* C10H9CdNO8 (P-1): r²SCAN+rVV10 in-plane electron effective mass 26 m0, m*$_{DOS}$ (electrons) 13 m0, effective density of states in the conduction band at 300 K 1.1e+21 cm⁻³, energy distance from the lowest conduction band to the next 0.03 eV, effective hole mass 39 m0, hole density-of-states effective mass 19 m0
* C$_6$H$_{12}$MnN$_8$O$_2$ (C2/c): r²SCAN+rVV10 in-plane electron effective mass 3.8 m0, m*$_{DOS}$ (electrons) 5.7 m0, effective density of states in the conduction band at 300 K 3.4e+20 cm⁻³, spacing of the two lowest conduction bands in the spin channel of the CBM 0.16 eV, effective hole mass 4.6 m0, hole mass m$_h$ along the layers 3.1 m0
* AlSe (aluminum monoselenide) (C2/m): r²SCAN+rVV10 in-plane electron effective mass 0.42 m0, m*$_{DOS}$ (electrons) 0.78 m0, effective density of states in the conduction band at 300 K 1.7e+19 cm⁻³, energy distance from the lowest conduction band to the next 1.02 eV, effective hole mass 0.48 m0, hole mass m$_h$ along the layers 0.38 m0
* Hf$_2$ZrSe$_6$ (C2/m): r²SCAN+rVV10 in-plane electron effective mass 0.35 m0, m*$_{DOS}$ (electrons) 1.1 m0, effective density of states in the conduction band at 300 K 2.9e+19 cm⁻³, energy distance from the lowest conduction band to the next 0.28 eV, effective hole mass 0.36 m0, hole mass m$_h$ along the layers 0.26 m0
* CoClF$_2$ (P$\bar{1}$): r²SCAN+U+rVV10 in-plane electron effective mass 0.77 m0, m*$_{DOS}$ (electrons) 2.7 m0, effective density of states in the conduction band at 300 K 1.1e+20 cm⁻³, spacing of the two lowest conduction bands in the spin channel of the CBM 0.23 eV, effective hole mass 3.5 m0, hole mass m$_h$ along the layers 2.3 m0
* ThTe3 (Cmcm): r²SCAN+rVV10 in-plane electron effective mass 0.22 m0, m*$_{DOS}$ (electrons) 1.5 m0, effective density of states in the conduction band at 300 K 4.6e+19 cm⁻³, energy distance from the lowest conduction band to the next 0.23 eV, effective hole mass 1.3 m0, hole mass m$_h$ along the layers 1.1 m0
* C$_{13}$H$_8$Cu$_2$N$_2$O$_5$ (C2/c): r²SCAN+rVV10 in-plane electron effective mass 4.7 m0, m*$_{DOS}$ (electrons) 8.6 m0, effective density of states in the conduction band at 300 K 6.4e+20 cm⁻³, energy distance from the lowest conduction band to the next 0.00 eV, effective hole mass 44 m0, hole mass m$_h$ along the layers 41 m0
* Zr$_3$PoCl$_7$ (P1): r²SCAN+rVV10 in-plane electron effective mass 2.7 m0, m*$_{DOS}$ (electrons) 4.9 m0, effective density of states in the conduction band at 300 K 2.7e+20 cm⁻³, spacing of the two lowest conduction bands in the spin channel of the CBM 0.12 eV, hole density-of-states effective mass 16 m0, effective valence band density of states (300 K) 1.5e+21 cm⁻³
* Ba$_2$(C$_2$O$_4$)$_2$·7H$_2$O (C2/c): r²SCAN+rVV10 in-plane electron effective mass 20 m0, m*$_{DOS}$ (electrons) 19 m0, effective density of states in the conduction band at 300 K 2.1e+21 cm⁻³, energy distance from the lowest conduction band to the next 0.00 eV, effective hole mass 16 m0, hole mass m$_h$ along the layers 22 m0
* C$_8$H$_{24}$Cl$_4$N$_2$Pb (Cmc2$_1$): r²SCAN+rVV10 in-plane electron effective mass 0.49 m0, m*$_{DOS}$ (electrons) 2.8 m0, effective density of states in the conduction band at 300 K 1.2e+20 cm⁻³, energy distance from the lowest conduction band to the next 0.00 eV, effective hole mass 0.69 m0, hole mass m$_h$ along the layers 0.46 m0
* YSe$_2$Cl$_2$ (C2/m): r²SCAN+rVV10 in-plane electron effective mass 1.2 m0, m*$_{DOS}$ (electrons) 3.4 m0, effective density of states in the conduction band at 300 K 1.5e+20 cm⁻³, energy distance from the lowest conduction band to the next 1.16 eV, effective hole mass 3.3 m0, hole mass m$_h$ along the layers 3.8 m0
* Be$_2$(AsO$_4$)(OH)·2H$_2$O (P2$_1$/c): r²SCAN+rVV10 in-plane electron effective mass 0.58 m0, m*$_{DOS}$ (electrons) 0.57 m0, effective density of states in the conduction band at 300 K 1.1e+19 cm⁻³, energy distance from the lowest conduction band to the next 0.89 eV, effective hole mass 9.4 m0, hole mass m$_h$ along the layers 8.0 m0
* Sn2PoSe6 (C2/m): r²SCAN+rVV10 in-plane electron effective mass 0.36 m0, m*$_{DOS}$ (electrons) 1.0 m0, effective density of states in the conduction band at 300 K 2.5e+19 cm⁻³, energy distance from the lowest conduction band to the next 0.24 eV, effective hole mass 0.68 m0, hole mass m$_h$ along the layers 0.56 m0
* C$_{30}$H$_{32}$Cl$_2$Cu$_2$N$_6$O$_2$S$_2$ (C2/m): r²SCAN+rVV10 in-plane electron effective mass 4.9 m0, m*$_{DOS}$ (electrons) 9.0 m0, effective density of states in the conduction band at 300 K 6.8e+20 cm⁻³, energy distance from the lowest conduction band to the next 0.00 eV, effective hole mass 15 m0, hole mass m$_h$ along the layers 10 m0
* PuI$_4$ (plutonium tetraiodide) (P$\bar{1}$): r²SCAN+rVV10 in-plane electron effective mass 20 m0, m*$_{DOS}$ (electrons) 12 m0, effective density of states in the conduction band at 300 K 1e+21 cm⁻³, spacing of the two lowest conduction bands in the spin channel of the CBM 0.00 eV, effective hole mass 2.1 m0, hole mass m$_h$ along the layers 1.5 m0
* AuSeO$_4$ (P$\bar{1}$): r²SCAN+rVV10 in-plane electron effective mass 2.5 m0, m*$_{DOS}$ (electrons) 6.3 m0, effective density of states in the conduction band at 300 K 3.9e+20 cm⁻³, energy distance from the lowest conduction band to the next 1.94 eV, effective hole mass 4.1 m0, hole mass m$_h$ along the layers 3.4 m0
* Ge5F12 (P21/c): r2SCAN meta-GGA in-plane electron effective mass 1.8 m0, m*$_{DOS}$ (electrons) 5.1 m0, effective density of states in the conduction band at 300 K 2.9e+20 cm⁻³, energy distance from the lowest conduction band to the next 0.00 eV, effective hole mass 4.7 m0, hole mass m$_h$ along the layers 6.8 m0
* NbIrS$_4$ (Pmn2$_1$): r²SCAN+rVV10 in-plane electron effective mass 0.85 m0, m*$_{DOS}$ (electrons) 2.5 m0, effective density of states in the conduction band at 300 K 9.7e+19 cm⁻³, energy distance from the lowest conduction band to the next 0.00 eV, effective hole mass 1.9 m0, hole mass m$_h$ along the layers 1.4 m0
* CdOsBr$_6$ (C2/m): r²SCAN+rVV10 in-plane electron effective mass 4.3 m0, m*$_{DOS}$ (electrons) 7.7 m0, effective density of states in the conduction band at 300 K 5.4e+20 cm⁻³, spacing of the two lowest conduction bands in the spin channel of the CBM 0.00 eV, effective hole mass 1.8 m0, hole mass m$_h$ along the layers 1.3 m0
* C$_{10}$H$_{16}$Ag$_2$Br$_4$N$_4$ (P2$_1$/c): r²SCAN+rVV10 in-plane electron effective mass 4.4 m0, m*$_{DOS}$ (electrons) 7.3 m0, effective density of states in the conduction band at 300 K 4.9e+20 cm⁻³, energy distance from the lowest conduction band to the next 0.00 eV, effective hole mass 1.6 m0, hole mass m$_h$ along the layers 1.1 m0
* Tm$_2$S$_2$ICl (Pmm2): r²SCAN+rVV10 in-plane electron effective mass 0.63 m0, m*$_{DOS}$ (electrons) 0.80 m0, effective density of states in the conduction band at 300 K 1.8e+19 cm⁻³, energy distance from the lowest conduction band to the next 0.46 eV, effective hole mass 0.70 m0, hole mass m$_h$ along the layers 0.47 m0
* ThTe2I2 (C2/m): r²SCAN+rVV10 in-plane electron effective mass 0.42 m0, m*$_{DOS}$ (electrons) 1.5 m0, effective density of states in the conduction band at 300 K 4.4e+19 cm⁻³, energy distance from the lowest conduction band to the next 0.66 eV, effective hole mass 1.4 m0, hole mass m$_h$ along the layers 2.1 m0
* ScInSe$_3$ (Cmc2$_1$): r²SCAN+rVV10 in-plane electron effective mass 0.33 m0, m*$_{DOS}$ (electrons) 2.2 m0, effective density of states in the conduction band at 300 K 8.3e+19 cm⁻³, energy distance from the lowest conduction band to the next 0.00 eV, effective hole mass 0.63 m0, hole mass m$_h$ along the layers 1.9 m0
* AuAsTe$_2$ (P2): r²SCAN+rVV10 in-plane electron effective mass 0.31 m0, m*$_{DOS}$ (electrons) 0.94 m0, effective density of states in the conduction band at 300 K 2.3e+19 cm⁻³, energy distance from the lowest conduction band to the next 0.14 eV, effective hole mass 0.19 m0, hole mass m$_h$ along the layers 0.13 m0